Compound, Space group, System, Theory, Remark, Result
Cu2Ag, P3112, -, r²SCAN+SOC, -, density of states within about 0.2 eV of the Fermi energy 0.238 states/eV per atom
Pt2Ta, -, "(001) surface slab, ≈10-Å-thick layer", HSE06 hybrid DFT, -, density of states within about 0.2 eV of the Fermi energy 0.427 states/eV per atom
AlNi2Mg, Fm-3m, "(110) facet, 4.1 Å thick film", mBEEF, -, density of states within about 0.2 eV of the Fermi energy 0.596 states/eV per atom
In2ZnMg6, P-62m, "(10-10) facet, 21.0 Å thick film", rev-vdW-DF2, doubtful, density of states within about 0.2 eV of the Fermi energy 0.417 states/eV per atom
Zn2AuLa, Cmcm, "(001) facet, 6.8 Å thick film", GGA-PBEsol, -, density of states within about 0.2 eV of the Fermi energy 0.573 states/eV per atom
In3PtSc4, P4/mmm, "(110) facet, 11.4 Å thick film", BEEF-vdW, -, density of states within about 0.2 eV of the Fermi energy 0.792 states/eV per atom
Ag2Au5Pd2, -, "(001) surface slab, ~8 Å thick, indexed on the ordered crystal's axes, outermost Au replaced by Hg", r2SCAN meta-GGA, -, density of states within about 0.2 eV of the Fermi energy 0.290 states/eV per atom
WAs2, C2/m, "(010) facet, 4.9 Å thick film", HSE06 hybrid DFT, -, density of states within about 0.2 eV of the Fermi energy 0.292 states/eV per atom
LaCr2P2, I4/mmm, -, DFT-LDA, -, density of states within about 0.2 eV of the Fermi energy 0.876 states/eV per atom; spin polarization around the Fermi energy 37.05 %; largest local spin magnetic moment μ_spin 0.946 μ_B
VMo2O6, P42/mnm, "(001) facet, 12.5 Å thick film", r2SCAN meta-GGA, doubtful: the cell's symmetry or starting geometry may have kept it from a lower structure, density of states within about 0.2 eV of the Fermi energy 0.283 states/eV per atom; spin polarization around the Fermi energy 26.85 %; largest local spin magnetic moment μ_spin 1.279 μ_B
SnRu2U2, P4/mbm, "(100) facet, 7.5 Å thick film", HSE06 hybrid DFT, -, density of states within about 0.2 eV of the Fermi energy 0.556 states/eV per atom
TaHf2Se6, R-3, "free-standing 2D crystal, thickness of 3 layers", v2-sregTM, -, density of states within about 0.2 eV of the Fermi energy 0.422 states/eV per atom
NiCuO2, C2/m, "(100) facet, 9.7 Å thick film", GGA-PBEsol, -, density of states within about 0.2 eV of the Fermi energy 0.342 states/eV per atom; spin polarization around the Fermi energy 55.94 %; largest local spin magnetic moment μ_spin 1.150 μ_B
SnZr2, I4/mcm, "(101) facet, 10.9 Å thick film", r2SCAN meta-GGA, -, density of states within about 0.2 eV of the Fermi energy 0.729 states/eV per atom
AlIn4As3Sb2, R3m, -, GGA-PBEsol, -, density of states within about 0.2 eV of the Fermi energy 0.040 states/eV per atom
FeRu2Nb, P4/mmm, "(110) facet, 8.8 Å thick film", r2SCAN meta-GGA, -, density of states within about 0.2 eV of the Fermi energy 0.716 states/eV per atom; spin polarization around the Fermi energy -5.77 %; largest local spin magnetic moment μ_spin 3.412 μ_B
In2V3HfC2, P3m1, "(11-20) facet, 4.6 Å thick film", HSE06 hybrid DFT, -, density of states within about 0.2 eV of the Fermi energy 0.170 states/eV per atom
Rh4CoNi5, C2/m, "(100) surface, 6.4 Å film", GGA-PBEsol, -, density of states within about 0.2 eV of the Fermi energy 1.589 states/eV per atom; spin polarization around the Fermi energy -36.69 %; largest local spin magnetic moment μ_spin 1.902 μ_B
Fe3Ni2, Pmna, "(001) surface, 11.3 Å film", r²SCAN+rVV10, -, density of states within about 0.2 eV of the Fermi energy 0.685 states/eV per atom; spin polarization around the Fermi energy -61.55 %; largest local spin magnetic moment μ_spin 3.002 μ_B
AlOsMoLi, F-43m, -, HSEsol, -, density of states within about 0.2 eV of the Fermi energy 0.056 states/eV per atom
Ca2Mg6Y, P6/mmm, "(10-10) surface, 7.9 Å film", DFT-LDA, doubtful, density of states within about 0.2 eV of the Fermi energy 1.067 states/eV per atom
MoTa2HfC4, C2/m, "(010) facet, 4.7 Å thick film", HSE12+SOC, -, density of states within about 0.2 eV of the Fermi energy 0.319 states/eV per atom
V2TiC2, -, "(11-20) surface slab, ~7 Å thick, indexed on the ordered crystal's axes, outermost Ti replaced by Mo", GGA-PBEsol, -, density of states within about 0.2 eV of the Fermi energy 0.713 states/eV per atom; spin polarization around the Fermi energy 7.69 %; largest local spin magnetic moment μ_spin 0.291 μ_B
BiPd2, P-62m, "(10-10) facet, 6.7 Å thick film", HSEsol, -, density of states within about 0.2 eV of the Fermi energy 0.414 states/eV per atom